DFT results

At the r2SCAN+rVV10 level, Se_W[0] in WMoSe3Te (P-6m2, no. 187) (48 atoms/cell) shows an avg. 1NN radial relaxation around the defect (+ outward, − inward) of 0.094 Å and a displacement d_max of the most displaced host atom of 0.156 Å.